When the (100) tetragonal Zr$_2$PtGe$_2$ surface (P4/mbm) (film thickness 6.5 Å) is calculated with optB88-vdW, the IP is 3.89 eV.

We ran DFT (PBEsol) on the (110) tetragonal KAuC$_2$ surface (P4/mmm) (film thickness 12.0 Å) and found that its IP is 4.94 eV.

We ran r2SCAN+D3(BJ)-ATM on an ultrathin sheet of In$_3$GaSe$_3$S and found that its IP is 6.26 eV.

When a sheet of BSe (Fmm2) (2 layers) is calculated with HSE06+D3 (remark: doubtful: the cell may not be fully relaxed), the IP is 5.93 eV.